The reaction Si2Cl6(g) → Si2Cl5* + Cl* (dissociative adsorption) at the two atoms of one dimer (bare Si and bare Si) on otherwise H-covered Si(001)-2×1 (2.36 nm² cell) was studied in r2SCAN+rVV10, where its vibrational zero-point contribution to the energy barrier from the adsorbed state equals -0.01 eV, its zero-point energy correction to the transition-state energy relative to the separated reactants equals 0.00 eV, its ZPE correction to E_ads (before reaction) equals 0.01 eV and its zero-point correction to the reaction energy (from the separated reactants to the product) equals 0.04 eV.
The reaction O-H* + Cu(acac)2 → O-Cu(acac)* + Hacac (first ligand exchange) on silanol-terminated SiO2(101) in the α-cristobalite structure, αOH = 4.9 OH/nm² (single silanols only) (1.63 nm² cell) was studied in r2SCAN+rVV10, where its ZPE shift of the forward reaction barrier, from the adsorbed state equals -0.04 eV, its zero-point energy correction to the transition-state energy relative to the separated reactants equals -0.04 eV, its ΔZPE_ads before reaction equals 0.01 eV and its zero-point vibrational contribution to the energy of reaction, from isolated reactants to isolated products equals 0.01 eV.
Within r2SCAN+rVV10, the reaction Si3H8(g) → SiH(SiH3)2* + H* (dissociative adsorption; SiH(SiH3)2 goes to the Ge atom and H to the Si atom) at the two atoms of one dimer (bare Si and bare Ge) on otherwise H-passivated Si(001)-2×1 surface (2.36 nm² cell) is found to have a ZPE shift of the forward reaction barrier, from the adsorbed state of -0.03 eV, a zero-point energy correction to the transition-state energy relative to the separated reactants of 0.00 eV, a ΔZPE_ads before reaction of 0.03 eV and a zero-point vibrational energy (ZPVE) correction to the reaction energy of the product relative to the separated reactants of 0.05 eV.